amorphous LaAlO3, one He atom, at one cell's bottleneck, in a ring of 3 Al, 1 La and 4 O atoms, centred 2.04 Å from the nearest atom of the undisturbed glass, closest contact He to O 2.20 Å, at the transition state / r²SCAN+rVV10 (remark: a learned potential made the glass) / Bader atomic charge Q(He): -0.05 e / greatest distance moved by any atom of the glass: 0.18 Å / glass deformation energy E_def: 0.14 eV
As2Se3 (amorphous), one He atom, single-cell bottleneck, center-to-nearest-atom distance 2.08 Å in the pristine glass, closest approach 2.61 Å between He and Se, evaluated at the transition state / r²SCAN+rVV10 (remark: a learned potential made the glass; a lower path may be missing) / Bader atomic charge Q(He): -0.04 e / greatest distance moved by any atom of the glass: 0.59 Å / glass deformation energy E_def: 0.20 eV
CoAl (cobalt monoaluminide) [Pm-3m], bound He–vacancy pair, with the vacancy on the Al site,, 8 Co and 6 Al around the helium atom / r²SCAN (remark: run without spin, though r2SCAN would give the crystal moments) / partial charge on helium from Bader analysis: -0.11 e / volume of the He atom's Bader basin: 4.8 Å³
amorphous SiOCN containing 11 atomic percent hydrogen (modeled as Si40O40N18C10H14), one He atom, at one cell's bottleneck, in a ring of 8 Si, 2 C, 1 N and 5 O atoms, centred 2.14 Å from the nearest atom of the undisturbed glass, closest contact He to H 2.19 Å, at the transition state / r²SCAN+rVV10 (remark: the glass is a bond-switching model) / Bader atomic charge Q(He): -0.02 e / greatest distance moved by any atom of the glass: 0.54 Å / glass deformation energy E_def: 0.09 eV